Calculated properties

compound & space group & system & theory & remark & result \\
\hline
In4AlAsSb4 & R-3m & - & DFT (PBEsol) & - & cell volume per atom 25.6 Å^3/atom \\
tetragonal SrCaTi2O6 & P4mm, #99 & +3.6% biaxial strain in the (001) plane, other dimensions held & MACE-MPA-0 (machine-learned potential) & - & energy difference ΔE with respect to the unstrained lattice 34.97 meV atom⁻¹; average of the two in-plane principal stresses (tension taken as positive) 11.54 GPa \\
orthorhombic FeMnNi & Fmm2, #42 & +2% uniaxial strain along [100], other dimensions held & DFT (PBE) & - & net magnetic moment μ 0.00 μB per atom \\
ScAlO3 & R32 & - & DFT (PBE) & - & theoretical electronic band gap 4.43 eV \\
tetragonal Na4PtO4 & I4/m, #87 & - & MACE-MPA-0 (machine-learned potential) & - & E_form -1.30 eV/atom \\
hexagonal SnGe & P6_3/mmc, #194 & at 6 GPa & DFT (PBEsol) & - & N(E) within ~0.2 eV of EF 0.465 states/eV per atom; average electron speed at the Fermi level 11.60 10⁵ m/s; enthalpy relative to the Pmma phase -93.16 meV atom⁻¹ \\
TaSbO5 & P2/m & - & mBJ & - & harmonic average of the effective mass of holes over crystal directions 2.381 m0 \\
AsSbSTe2 & - & nanosheet, -1% biaxial strain in its plane & PBE+SOC & - & ionization potential (IP) 4.79 eV \\
monoclinic Nb3CrN4 & C2/m, #12 & - & r2SCAN meta-GGA & not the ground state & net magnetic moment μ 0.33 μB per atom \\
rhombohedral AlBiFe2O6 & R3, #146 & on the lattice of TiBiFe2O6 & DFT-LDA & - & net magnetic moment μ 0.00 μB per atom \\
Hf2PtZn & P4mm & on the lattice of Ti2PtZn & DFT-LDA & - & N(E) within ~0.2 eV of EF 0.522 states/eV per atom; average electron speed at the Fermi level 4.529 10⁵ m/s \\
rhombohedral GeSb2Se2Te2 & R-3m, #166 & at 4 GPa & DFT (PBEsol) & - & cell volume per atom 24.5 Å^3/atom \\